At the rev-vdW-DF2 level, CHCCH* on Al-terminated RuAl(100) shows a shortest C–Al bond length between adsorbate and surface of 2.08 angstrom, a carbon–hydrogen bond length in the adsorbate of 1.09 angstrom and an intramolecular C–C bond length of the adsorbed species of 1.32 angstrom. At the r2SCAN + T-matrix and Boltzmann transport level, a palladium substitutional in carbon (Fd-3m) (charge +2, no free-carrier scattering, 1e20 defects/cm³) (remark: this method missed its lab check on dopants that give free carriers) shows a lattice thermal conductivity (LTC) at T = 200 K of 713 W/(m·K), a lattice thermal conductivity (LTC) at T = 400 K of 495 W/(m·K) and a lattice thermal conductivity (LTC) at T = 600 K of 434 W/(m·K). At the HSE06//r2SCAN+rVV10 level, Si(111) with one H on every top Si atom after H→Br exchange of 7.8 per nm² (1.15 nm² cell) (remark: r2SCAN+rVV10 missed its lab check on level shifts) shows a highest occupied state of the slab relative to the vacuum level of -5.88 eV and a LUMO level of the slab relative to vacuum of -4.29 eV. At the PBE0-D3(BJ)//ωB97X-D3(BJ) level, the gas-phase ion-pair formation e⁻ + InMe(NH2) → In(NH2)⁺ + CH3⁻ + e⁻ (remark: not checked against measurements) shows a thermochemical reaction threshold ΔE(0 K) of 8.70 eV. According to RPBE on r2SCAN geometries, Cu on Hf's site in HfC (Fm-3m) (rich limits set by the pure elements or spontaneous vacancies, ignoring other compounds) (remark: not checked against measurements) has a solution energy of Cu under Hf-rich conditions, relative to bulk Cu of 5.98 eV and a solution energy of Cu under C-rich conditions, relative to bulk Cu of 4.86 eV. According to r2SCAN+rVV10, the etch step (*O)3ZrF + HF(g) + H2O(g) → (*O)2ZrF2···*OH + H2O(g) (HF adding across the Zr-O back bond, with H2O as the proton's relay; Zr in place of the reacting Si atom) on hydroxylated α-cristobalite SiO2(101) (4.9 OH/nm², single silanols) (1.63 nm² cell) (remark: not checked against measurements) has a ΔE (separated reactants → separated products) of -1.05 eV, a ΔE_rxn (separated reactants → separated products, best site found) of -1.39 eV and an energy change on forming the adsorbed products from the separated reactants of -1.90 eV. At the ωB97M-V//ωB97X-D3(BJ) level, dissociative ionization of gas-phase MoCl5(NH2) by electron impact to give MoCl4(NH2)⁺ + Cl + 2e⁻ (remark: not checked against measurements) shows a thermochemical reaction threshold ΔE(0 K) of 10.07 eV. At the harmonic transition-state theory on r2SCAN+rVV10//rev-vdW-DF2 level, SiHBr2* → SiBr2* + H* on Si-terminated TiSi(210) (b < c < a) (remark: the same calculation in rev-vdW-DF2 missed its lab check on barriers) shows a log₁₀ of the forward rate constant k_f (s⁻¹) at 200 °C of 8.1, a log₁₀ of the forward rate constant k_f (s⁻¹) at 300 °C of 9.0, a log₁₀ of the forward rate constant k_f (s⁻¹) at 400 °C of 9.6 and a log10 of the reverse rate coefficient in s⁻¹ per surface site at 300 °C, for unit coverages of the reacting species of 10.0. According to rev-vdW-DF2, the reaction Ti(N(CH3)2)(NH2)* → Ti(N(CH3)2)* + NH2* on N/Ti-terminated TiN(100) (remark: the saddle has no imaginary mode on a rigid slab) has a Ti-N bond length in the transition state (breaking bond) of 3.37 angstrom, a net Bader charge of the adsorbate at the transition state of -0.29 e and a change in forward activation energy on including zero-point energy of -0.01 eV. According to RPBE//rev-vdW-DF2, the dissociation step cyclo[CH(SiCl3)CHCHCHCH]_ads → Cp_ads + SiCl3_ads on a tetragonal MoSi2(112) slab terminated by Si (remark: the saddle is mainly another motion than the bond's breaking) has a transition-state energy relative to the adsorbed reactant of 1.63 eV and a transition-state level on the energy profile, with the gas-phase reactant as zero of 1.04 eV. According to PBE0-D3(BJ), the gas-phase reaction CoCl2(C2H4) → CoCl2 + C2H4 has a length of the Co-C bond to the dissociating ligand before dissociation of 2.244 angstrom, a cumulative Wiberg-Mayer bond order of the leaving ligand to the remaining fragment of 0.46, a total Bader charge of the departing ligand in the reactant complex of 0.10 e and an electronic dissociation energy with fragments kept at their geometries in the reactant of 92 kJ/mol. At the ωB97M-V/SMD//B3LYP-D4 level, aqueous Si-Ge scission with OH⁻ as the etching species (Si(GeH3)2(OH)-GeH3 cluster for SiGe) (3 further explicit waters, etchant at 1 mol/L, associative path) (remark: this method missed its lab check) shows a G_rel of the product complex (25 °C, reference: infinitely separated reactants) of -83.4 kJ/mol. At the scalar-relativistic ωB97M-V level, an isolated pair of neutral H and Sr atoms (lowest electronic state found, relative to the separate atoms) (remark: not checked against measurements) shows a V(r = 1.2 Å) of 5.227 eV, a V(r = 1.3 Å) of 3.160 eV, a V(r = 1.4 Å) of 1.632 eV, a V(r = 1.5 Å) of 0.506 eV and a V(r = 1.6 Å) of -0.310 eV. At the LAK level, interstitial Cl in a stack of amorphous Al2O3 between Mo(110) electrodes with 6.2 more O per nm² (2.2 Å from the electrode's outer plane at interface 1, 8.9×10¹³ per cm²) (remark: one site in one model; includes another atom's leaving its site; not checked against measurements) shows an E_f(E_F,electrode) relative to molecular Cl2 of -1.04 eV. According to ωB97M-V//ωB97X-D3(BJ), gaseous LaOCl (name: chlorooxolanthanum) has a La 6s character of the excess-electron orbital in the relaxed anion of 61 %, a La 5d character of the excess-electron orbital in the relaxed anion of 7 %, a fraction of the relaxed anion's excess-electron orbital outside the occupied free-atom shells of 29 % and an RMS radius of the excess-electron orbital in the relaxed anion of 3.0 angstrom. According to LAK on r2SCAN geometries, a Ga atom (bonded to 4 O; 3.12 Å from the defect) at interstitial H (charge -1; as H on metal; nearest metals Ga at 1.6 Å, In at 2.0 Å, Ga at 2.9 Å, Ga at 3.1 Å and Ga at 3.1 Å) in underdense amorphous InGaZnO4 of density 5.24 g/cm³ (remark: such values missed their lab check; a learned potential made the glass; usually not the lowest form at this charge) has a C_Q(⁷¹Ga) of -11.5 MHz. At the PBE0-D3(BJ)//ωB97X-D3(BJ) level, the gas-phase abstraction SiH2Cl2 + O → SiHCl2 + OH shows a 298 K reaction enthalpy of -59.2 kJ/mol. At the harmonic transition-state theory on rev-vdW-DF2 level, the reaction Al(CH3)2* + MoOF4* → Al(CH3)2F* + MoOF3* on Mo(110) (remark: this method missed its lab check on barriers; a pose with a barely broken bond is lower; only an estimate, as no saddle converged) shows a log10 of the reverse rate coefficient in s⁻¹ per surface site at 300 °C, for unit coverages of the reacting species of 3.6. At the ωB97M-V//r2SCAN+rVV10 level, dicobalt hexacarbonyl tert-butylacetylene adsorbed on fluorinated monoclinic HfO2(-111), with 18.3 F per nm² (coverage 0.76 per nm², intact) (remark: not checked against measurements; the surface is metastable, as it has a lower form; a bond of the surface opens) shows an adsorption energy (negative if bound) of -1.01 eV. According to transition-state theory on rev-vdW-DF2//r2SCAN+rVV10, the reaction SiH(NMe2)3 → Si(NMe2)3* + H* (SiH(NMe2)3 = tris(dimethylamino)silane) at a full inhibitor layer of aniline (bound by aniline → C6H6N* + ½ H2; 1.9 per nm²) on Ru(0001) (clean surface) (1.57 nm² cell, gas at 10 Pa) (remark: not checked against measurements; from a constrained structure, not a true saddle; with estimated vibrations) has an E_a(from adsorbed state, 250 °C) in the Arrhenius rate law of 0.30 eV, a base-10 logarithm of the unimolecular rate constant from the adsorbed state in s⁻¹ at 250 °C of 7.5, a decadic logarithm of the reverse reaction rate constant, k in s⁻¹, at 250 °C of 9.3 and a log10 of the reaction probability at 250 °C of -4.3. According to HSE06 on r2SCAN+rVV10 geometries, polar orthorhombic (Pca21) HfO2 with Er on 12.5% of the cation sites and compensating vacancies on 3.12% of the O sites (stress-free, one quasi-random Hf28Er4O62 cell, uniform polarization reversal with the polar and spacer layers swapping roles) (remark: 4f levels left out) has a calculated energy band gap (at the transition state) of 5.55 eV. At the LAK level, SrZn2Ge2 (I4/mmm) (r2SCAN structure) shows a resistivity–mean free path product for transport along a, constant-λ approximation of 29.0 ×10⁻¹⁶ Ω m², a product of bulk resistivity and electron mean free path for current along c, with constant mean free path of 42.6 ×10⁻¹⁶ Ω m² and a resistivity scaling figure of merit ρλ (constant-λ approximation, from orientation-averaged σ) of 32.4 ×10⁻¹⁶ Ω m². According to BEEF-vdW on rev-vdW-DF2 geometries, an ordered monolayer of the carboxylic acid C5H10O2 (R-COOH → RCOO* + ½ H2, R = butyl) on bare Cu(100) (remark: not checked against measurements; a small difference, which magnifies errors) has an incremental reaction energy per added molecule (3.94 → 4.51 nm⁻², negative if exothermic) of -1.5 eV and an incremental reaction energy per added molecule (4.51 → 5.26 nm⁻², negative if exothermic) of -0.6 eV. At the PBEsol (partly with r2SCAN force constants) + T-matrix and Boltzmann transport level, a manganese-on-silicon substitution in 4H-carborundum (4H polytype, quasi-cubic (k) Si site, charge +1, 2 unpaired electrons, no free-carrier scattering, 1e20 defects/cm³, averaged over directions) (remark: the same calculation in r2SCAN missed its lab check on dopants that give free carriers; the defect's scattering is probably a little low; leaves out scattering by the defect's spin or reorientation; from a small supercell, whose images affect the defect strongly) shows a relative decrease in lattice thermal conductivity κ_L at 300 K of 47 % and a thermal resistivity increment ΔW (300 K) of 2.1 m K/kW.